Crystal & Space group & System & Method & Remark & Result \\
\hline
MoC & P-6m2, #187 & Na diffusion via vacancies, on Mo's site, paired with a vacancy of Mo & PBEsol on r2SCAN geometries & the same calculation in r2SCAN missed its lab check & activation energy of diffusion at a fixed vacancy concentration 2.40 eV \\
amorphous phase of In-Ga-Zn-O with 5:1:3 cation stoichiometry & - & In atom (bonded to 6 O; 3.61 Å from the defect) at interstitial H (charge +1; as a hydroxyl; nearest metals Zn at 2.6 Å, In at 2.6 Å, In at 2.7 Å, In at 2.7 Å and In at 2.8 Å) & r²SCAN & such values missed their lab check, which had only other elements; a learned potential made the glass & nuclear quadrupole interaction constant C_Q(¹¹⁵In) 251 MHz; quadrupole asymmetry parameter η 0.51 \\
product complex (PC) for the ligand exchange W(CH3)6(g) + BH3(g) → WH(CH3)5(g) + BH2CH3(g) & - & singlet & r2SCAN-D4//ωB97X-D3(BJ) & not checked against measurements & H_rel (298 K, separated reactants as zero) -154.6 kJ mol⁻¹ \\
amorphous phase of In-Ga-Zn-O with 1:1:2 cation stoichiometry & - & O atom (bonded to 2 In and 2 Zn; 3.44 Å from the defect) at an O vacancy (charge +2; the missing O was bonded to 2 In and 1 Ga; nearest metals In at 2.3 Å, In at 2.3 Å, Ga at 3.2 Å, Ga at 3.3 Å and Ga at 3.3 Å) & LAK on r2SCAN geometries & such values missed their lab check; a learned potential made the glass; includes a lasting rearrangement of the glass & ¹⁷O quadrupole coupling C_Q (eQV_zz/h) -2.27 MHz \\
ferroelectric orthorhombic HfO2 & - & Y_Hf–La_Hf center, charge -1, spin 1/2, about C1 symmetry, nucleus: O with 1 Hf at 2.06 Å, 1 O at 2.12 Å, 1 Y at 2.23 Å and 1 La at 2.29 Å, with the most spin & HSE & this charge is never the stable one; the electron may be partly the host's own & ¹⁷O principal hyperfine coupling constant (smallest in magnitude) 33.6 MHz; principal component of A(¹⁷O) with the second-largest magnitude 35.2 MHz; ¹⁷O A-tensor eigenvalue of largest magnitude -240 MHz; core correction A1c to the ¹⁷O Fermi-contact hyperfine coupling 78.7 MHz \\
clean Rh(111) & - & band of the Co-C stretch of C bonded to Co, O and three Rh (mixed with the symmetric Rh-C stretch of C bonded to Co, O and three Rh; the higher in wavenumber of 2 such; one mode per cell) at the reacting site after the step CoCp(CO)2 → Co(C5H5)(CO)* + CO*, 1.0 nm² cell & rev-vdW-DF2 & such values missed their lab check in r2SCAN+rVV10; the product may have lower forms & band position (harmonic approximation) 513 cm^-1 \\
amorphous phase of In-Ga-Zn-O with 4:1:1 cation stoichiometry & - & O atom (bonded to 2 In and 1 Ga; 2.83 Å from the defect) at interstitial H (charge -1; as H on metal; nearest metals In at 1.8 Å, In at 2.1 Å, Zn at 3.0 Å, In at 3.1 Å and In at 3.4 Å) & HSE06 on r2SCAN geometries & such values missed their lab check; a learned potential made the glass; usually not the lowest form at this charge & ¹⁷O quadrupole coupling C_Q (eQV_zz/h) 4.52 MHz \\
interstitial H near the interface of amorphous Al2O3 on bixbyite In2O3(001) & - & 2.6 Å into the bixbyite In2O3 from interface 2, bonded to 1 O at charge +1, bonded to 1 In at charge -1 & HSE & one site in one model; this method missed its lab check & isotropic H-1 hyperfine coupling constant of the atom with the largest spin density, charge state 0 1205.9 MHz \\
dissociation of adsorbed SiH2Cl2 into adsorbed SiHCl2 and H on Cl-covered, Si-terminated tetragonal WSi2(112) (8.0 Cl nm⁻²) & - & 1.24 nm² cell & harmonic transition-state theory on rev-vdW-DF2 & this method missed its lab check on clean surfaces' barriers; the surface itself rearranges; the layer rearranges into a lower form than its reference; the layer has a lower arrangement that the search missed; counts from the reactant's rearranged layer; the top may be too high, as its layer is in a higher form than the reactant's; may include a further rebuilding of the surface & log10 of the forward rate coefficient in s⁻¹ at 200 °C -10.7; log10 of the forward rate coefficient in s⁻¹ at 300 °C -6.8; log10 of the forward rate coefficient in s⁻¹ at 400 °C -4.0 \\
monoclinic ZrO2 & P21/c, #14 & Ta_Zr, charge 0, spin 1/2, about C1 symmetry, nucleus: Zr with 7 O at 2.05 to 2.28 Å, 3.44 Å from the atom with the most spin & DD-PBE0 on HSE06 geometries & hardly checked against measurements for such a metal; the isotropic part lacks core polarization & b(⁹¹Zr) (axial hf coupling, A∥ = a + 2b) 0.67 MHz \\
β-Si3N4(0001) (OH: 6.0 nm⁻², NH: 6.0 nm⁻²) & - & etch step (*N)2(*NH)Si(OH) + H2O(g) → (*N)(*NH)Si(OH)2 + *NH (H2O breaking the Si-N back bond (to *N), with a neighbouring group of the surface as the proton's relay), 1.50 nm² cell & r2SCAN+rVV10 & the surface is metastable, as it has a lower form; charges from the smooth valence density & summed Bader partial charge of the atoms supplied by the gas (after reaction, before product desorption) -0.17 e \\
Ru(PF3)2* → Ru(PF3)* + PF3* step on a mixed Ru/Si-terminated CsCl-type RuSi(110) slab carrying 14.4 extra Si atoms per nm² & - & 0.97 nm² cell & harmonic transition-state theory on optB88-vdW//rev-vdW-DF2 & the same calculation in rev-vdW-DF2 missed its lab check on clean surfaces' barriers; an adsorbed state may be short-lived; the barrier may be too high, as the path starts above the reactants' lowest state; the surface itself rearranges & lg(k_rev/s⁻¹) at 300 °C, site-normalised, unit coverages 1.6 \\
alpha-Al2O3 & - & P_i & HSE & a lower state may be missing; the guest may have taken a host atom's site; the host's gap may be too narrow; this method missed its lab check & E(-/3-) - E_VBM 6.11 eV; E_CBM - E(-/3-) 2.01 eV \\
Ge dangling bond back-bonded to two Ge and one O near the HfO2/Ge(001) interface & - & 0.4 Å into the Ge from interface 2, the lower (001) face of Ge against HfO2, total charge 0, reaction: Ge-H → bare Ge + H in a nearby bond & HSE & one path at one site in one model; more than one step, with one saddle converged; not checked against measurements & forward reaction barrier 1.62 eV; reverse reaction barrier 0.41 eV \\
non-crystalline In-Ga oxide of metal composition In:Ga = 1:5 & - & O atom (bonded to 1 In and 2 Ga; 2.89 Å from the defect) at an O vacancy holding two H (charge 0; as two H on metals; the missing O was bonded to 3 Ga; nearest metals Ga at 1.9 Å, Ga at 2.0 Å, Ga at 2.1 Å, Ga at 3.7 Å and Ga at 3.9 Å) & r²SCAN & such values missed their lab check; a learned potential made the glass & ¹⁷O quadrupole coupling C_Q (eQV_zz/h) 7.01 MHz; quadrupole asymmetry parameter η 0.60 \\
α-CaF2 & - & F_i–O_F center, in its lowest form at each charge & r²SCAN & the spin is unsure; not checked against measurements & E(0/-) - E_VBM 2.59 eV; pressure coefficient of the energy separation from the VBM up to the (0/-1) level 9 meV/GPa; pressure coefficient of EC − ε(0/-1) 58 meV/GPa \\